DFT results

| compound | symmetry | functional | remark | ΔEf [eV/atom] |
|---|---|---|---|---|
| Pt4GeSi3 | Pm | DFT (PBE) | - | -0.6 |
| IrCoSi2 | Pmc21 | DFT (PBEsol) | doubtful: it includes the strain energy of another functional's geometry | -0.7 |